Simulation summary

H-covered GaN(0001)-2×2 with N adatoms, reaction In(CH3)3(g) + H* → In(CH3)2* + CH4(g) (exchange with a surface group; the molecule's C atom bonds to the surface group's H atom, and the rest of the molecule stays on the surface) at a surface N adatom, 1.05 nm² cell by r2SCAN+rVV10 (remark: not checked against measurements) → activation barrier relative to the adsorbed state 1.33 eV, E_TS relative to separated reactants 0.40 eV, reverse activation energy from the adsorbed products 1.53 eV, overall barrier height, largest energy difference between any state and a later, higher one, counting desorption 1.33 eV
β-Si3N4(0001) bearing 6.0 NH2 groups and 6.0 NH groups per nm², reaction N-MoCl4* + N2H4 → N-MoCl3(NHNH2)* + HCl (co-reactant's ligand exchange; following N-H* + MoCl5 → N-MoCl4* + HCl; the grafted Mo is bonded to one N of the surface; one surface proton has also moved), in-plane supercell area 1.50 nm² by RPBE//r2SCAN+rVV10 (remark: r2SCAN+rVV10 missed its lab check on barriers; a lower path may exist; the saddle may be that of another motion) → activation barrier relative to the adsorbed state 1.01 eV, E_TS relative to separated reactants 0.65 eV, barrier for the back reaction out of an intermediate 0.64 eV, overall barrier height, largest energy difference between any state and a later, higher one, counting desorption 1.05 eV
alpha-cristobalite SiO2 (101) surface, single silanol coverage 4.9 /nm², reaction O-H* + O-BCl2* → (O)2BCl* + HCl (later ligand exchange; following O-H* + BCl3 → O-BCl2* + HCl; the grafted B is bonded to one O of the surface), in-plane supercell area 1.63 nm² by r2SCAN+rVV10 (remark: this method missed its lab check on barriers) → forward reaction barrier, E_a,fwd 0.79 eV, reverse activation energy from the adsorbed products 0.67 eV
AlN(10-10), with one NH2 on each top Al and one H on each top N, reaction N-H* + ZnEt2 → N-ZnEt* + C2H6 (first ligand exchange), 0.93 nm² cell by rev-vdW-DF2//r2SCAN+rVV10 (remark: r2SCAN+rVV10 missed its lab check on barriers) → activation barrier relative to the adsorbed state 0.66 eV, E_TS relative to separated reactants 0.17 eV, reverse activation energy from the adsorbed products 1.65 eV, overall barrier height, largest energy difference between any state and a later, higher one, counting desorption 0.66 eV
biaxially strained (+3.0%) clean Si(001)-(2×1), reaction SiH4(g) → SiH3* + H* (dissociative adsorption) at the two atoms of one dimer (bare Si and bare Si), in-plane supercell area 2.51 nm² by RPBE//r2SCAN+rVV10 (remark: r2SCAN+rVV10 missed its lab check on barriers) → activation barrier relative to the adsorbed state 0.21 eV, E_TS relative to separated reactants 0.20 eV, reverse reaction barrier 1.97 eV
bare (111) face of copper, reaction pyrrole → NC4H4* + H* (by N-H scission), in-plane cell area 0.88 nm² by rev-vdW-DF2//r2SCAN+rVV10 (remark: r2SCAN+rVV10 missed its lab check on barriers) → activation energy from the adsorbed state 1.24 eV, E_TS relative to the separated reactants 0.59 eV
fluorinated α-Al2O3(0001), with 15.3 F per nm², ligand transfer F* + Zn(CH3)2 → CH3* + ZnF(CH3), which hands CH3 to a top Al atom (originally bonded to 3 O and 3 F), 1.37 nm² cell by r2SCAN+rVV10 (remark: this method missed its lab check on barriers; a surface atom is also pulled from its site) → activation barrier relative to the adsorbed state 1.80 eV, transition state energy with respect to the separated reactants 1.50 eV, reverse activation energy from the adsorbed products 0.35 eV
amorphous HfO2 film surface with an areal OH density of 6.7/nm², reaction O-[C4H12NSi]* + Hf(OtBu)4 → O-Hf(OtBu)3* + [C4H12NSi]OtBu (Hf(OtBu)4 = tetrakis(tert-butoxo)hafnium) at a full inhibitor layer of bis(dimethylamino)dimethylsilane (bound by SiMe2(NMe2)2 + H* → SiC4H12N* + C2H7N; 1.7 per nm²), in-plane cell area 1.19 nm² by rev-vdW-DF2//r2SCAN+rVV10 (remark: not checked against measurements; crowded by its periodic images; from a constrained structure, not a true saddle; one patch of a glass that a learned potential made) → activation energy from the adsorbed state 2.58 eV